Formula	Space group	Case	Theory	Remark	Result
TiMo2	I4/mmm	-	r2SCAN+SOC	-	density of states within about 0.2 eV of the Fermi energy 0.787 states/eV per atom; average Fermi velocity 4.818 10⁵ m/s
NaLi2Lu3Rh3Sb3	Imm2	-	r2SCAN	-	mean atomic volume 18 Å³ per atom
MgCdZn$_{2}$O$_{4}$	P2/m	-	HISS	-	theoretical max. energy gap near E$_{F}$ 3.264 eV; theoretical HOMO-LUMO energy gap ΔE$_{HL}$ 3.264 eV
CaMg$_{4}$Au$_{2}$	P4$_{2}$/mnm	neutral point defect V$_{\mathrm{Mg}}$, 28-atom supercell, referenced to the pure elements	PET-OMAD-S (machine-learned potential)	-	E$_{f}$ 1.1 eV
CsUAgSe$_{3}$	Cmcm	(110)-oriented surface, film 8.1 angstroms in thickness	PBEsol	-	E$_{surf}$ 0.5 J m⁻²
Fe$_{3}$Ni	Immm	-	PET-OMat-S (machine-learned potential)	-	mean atomic volume 12 Å³ per atom
TaW$_{4}$Mo$_{4}$	-	slab cut parallel to the (100) plane, thickness t ≈ 10 Å (ordered-cell indices)	HSE06	-	density of states within about 0.2 eV of the Fermi energy 0.569 states/eV per atom
Mn$_{5}$Ge	Cmmm	(100)-oriented surface, film 3.7 angstroms in thickness	PBEsol	doubtful	E$_{surf}$ 2.8 J m⁻²